First-principles data

When gaseous TiF4(C2H4) (name: (ethylene)tetrafluorotitanium) is calculated with ωB97X-D3(BJ), the min ∠F-Ti-F is 102 deg and the largest fluorine–titanium–fluorine bond angle is 116 deg.